{"compound": "Cs2Cd3Te4", "space_group": "#72", "method": "r2SCAN+rVV10", "magnetic moment [μ_B/atom]": 0.00}
{"compound": "GdMg2Cu", "space_group": "Cmcm", "method": "r²SCAN", "remark": "the magnetic order is undecided", "magnetic moment [μ_B/atom]": 0.00}
{"compound": "Hf2Ni2Pd", "space_group": "#139", "system": "slab: large", "method": "r²SCAN", "remark": "−4.01 eV on another face", "r²SCAN adsorption energy of S [eV]": -3.16}
{"compound": "CaCdBi2", "space_group": "P4/nmm", "method": "r2SCAN+rVV10", "density [g cm⁻³]": 8.23, "decomposition energy (negative if stable) [meV per atom]": 2, "cohesive energy Ec [eV/atom]": 2.66, "D(EF) [per eV per atom]": 0.23}
{"compound": "ZnBeGe2N4", "space_group": "#82", "method": "HSE06", "hole Fermi surface complexity factor (HSE06)": 3.2, "HSE06 hole effective mass along the lightest direction [mₑ]": 0.81, "mh* in the heaviest direction (HSE06) [mₑ]": 0.99, "min[E_VB1(k) − E_VB2(k)] for the top two valence bands near the VBM (HSE06) [eV]": 0.01, "assured hole complexity factor calculated with the HSE06 hybrid functional": 3.2, "assured m*_DOS,h (HSE06) [mₑ]": 1.89}
{"compound": "Ge3TeSe2", "space_group": "#156", "method": "r2SCAN+rVV10", "modulus of rigidity (G) [GPa]": 27, "modulus of elasticity [GPa]": 67}
{"compound": "Bi2SnTe4", "space_group": "R-3m", "method": "vdW-DF-cx", "magnetic moment [μ_B/atom]": 0.00}
{"compound": "SrMg4Ag", "space_group": "#51", "method": "r²SCAN", "volume per atom [Å^3/atom]": 26.0}
{"compound": "IrF3", "space_group": "R-3c", "method": "r2SCAN+rVV10", "magnetic moment [μ_B/atom]": 0.00}
{"compound": "Sm3SbO3", "space_group": "#12", "method": "HSE06", "remark": "4f levels left out", "calculated VBM–CBM gap [eV]": 1.05}
{"compound": "Sn7WO16", "space_group": "#148", "method": "r2SCANh", "remark": "the magnetic order is undecided", "magnetic moment [μ_B/atom]": 0.08}
{"compound": "Ba2YbTaO6", "space_group": "Fm-3m", "system": "(100) surface", "method": "r2SCAN+rVV10", "E_surf [J/m^2]": 1.35}
{"compound": "SrMgCu4", "space_group": "#216", "method": "r²SCAN", "magnetic moment [μ_B/atom]": 0.00}
{"compound": "Ti5TaC3", "space_group": "#164", "method": "r²SCAN", "volume per atom [Å^3/atom]": 13.4}
{"compound": "ScZr3N", "space_group": "Pm-3m", "system": "interstitial Be", "method": "r²SCAN", "Eb of one added Be atom [eV]": -1.45, "excess volume of the cell with one added Be atom over the pristine cell [Å^3]": 10.6, "change in total magnetic moment of the cell on adding one Be atom [Bohr magnetons]": 0.00}
{"compound": "Sc11Ta3O24", "space_group": "#1", "method": "r²SCAN", "magnetic moment [μ_B/atom]": 0.00}